## LaMgGeSi in No. 141, compare: mixture
PBEsol against the same mixture relaxed again results
PBEsol energy relative to the mixture of competing phases: -42 meV/atom

## Sc8CN3 in R-3m, compare: mixture
PBEsol against the same mixture relaxed again results
PBEsol energy relative to the mixture of competing phases: 2 meV/atom

## Ti5NbC4 in No. 12, compare: mixture
PBEsol against the same mixture relaxed again results
PBEsol energy relative to the mixture of competing phases: 58 meV/atom

## V5P3N in No. 193, compare: mixture
PBEsol against the same mixture relaxed again results
PBEsol energy relative to the mixture of competing phases: 47 meV/atom

## Mg8Sc15AlO32 in No. 166, compare: mixture
PBEsol against the same mixture relaxed again results
PBEsol energy relative to the mixture of competing phases: 48 meV/atom

## Hf3Ir in I-42m, compare: mixture
PBEsol against the same mixture relaxed again results
PBEsol energy relative to the mixture of competing phases: 2 meV/atom

## Zr5Al2C3 in No. 166, compare: mixture
PBEsol against the same mixture relaxed again results
PBEsol energy relative to the mixture of competing phases: 11 meV/atom

## HfTaAs in No. 62, compare: mixture
PBEsol against the same mixture relaxed again results
PBEsol energy relative to the mixture of competing phases: -68 meV/atom

## ordered Hf0.5Zr2.5C2 in No. 12, compare: mixture
PBEsol against the same mixture relaxed again results
PBEsol energy relative to the mixture of competing phases: 60 meV/atom

## CaSc2O4 in Pnma, compare: mixture
PBEsol against the same mixture relaxed again results
PBEsol energy relative to the mixture of competing phases: -15 meV/atom